Calculated properties

Ba5Sb3(10-11) slab (space group #193), top layer half a plane of Ba, then Sb, Ba, BaSb, Ba, Sb, 2 Ba and Sb | r2SCAN+rVV10 | work function 2.58 eV
Rh2CrSn(101) slab (space group #139), top layer half a plane of Cr, then Rh | DFT-r2SCAN | work function 3.77 eV
YTe2(100) slab (space group #129), top layer YTe2, then YTe2 | r2SCAN+rVV10 | work function 5.43 eV
Cu3SnO4 (space group Cm), (100) surface, ending in Sn over 2 Cu | DFT-r2SCAN | work function 4.72 eV